Simulation summary

Task: estimate the rev-vdW-DF2 result for SiCl2N(C(CH3)(NCH3))(CH3) adsorbed on Si-terminated CoSi2(111).
Answer: shortest N-Si distance (adsorbate N, surface Si) 1.89 angstrom, shortest Si-Co distance (adsorbate Si, surface Co) 2.22 angstrom, shortest adsorbate-surface Si-Si bond length 2.88 angstrom, longest C-N bond length in the adsorbate 1.47 angstrom, carbon–carbon bond length in the adsorbate 1.50 angstrom and intramolecular N–Si bond length of the adsorbed species 1.85 angstrom

Task: estimate the rev-vdW-DF2 result for CH3CH(CH3)NH(ads) on NiSi2(111) with Si termination.
Answer: shortest N-Si distance (adsorbate N, surface Si) 1.72 angstrom, carbon–carbon bond length in the adsorbate 1.53 angstrom and intramolecular C–N bond length of the adsorbed species 1.47 angstrom

Q: What does rev-vdW-DF2 give for Me-amd adsorbed on Si-terminated IrSi(011) (axes b < a < c) (Me-amd: N,N'-dimethylacetamidinate)?
A: The shortest N-Si distance (adsorbate N, surface Si) is 1.85 angstrom, the longest C-N bond length in the adsorbate is 1.48 angstrom and the carbon–carbon bond length in the adsorbate is 1.51 angstrom.

Q: What does r2SCAN+rVV10 give for HNMe2 adsorbed on bare β-Si3N4(0001) (coverage 0.67 per nm², intact) (remark: the surface is metastable, as it has a lower form)?
A: The shortest adsorbate–surface N–Si distance is 1.88 angstrom, the shortest N-H···N hydrogen bond length, from the adsorbate's H to the acceptor is 1.75 angstrom, the largest change in C-N bond length on adsorption is 0.040 angstrom, the largest change in N-H bond length on adsorption is 0.040 angstrom and the largest change in C-H bond length on adsorption is -0.013 angstrom.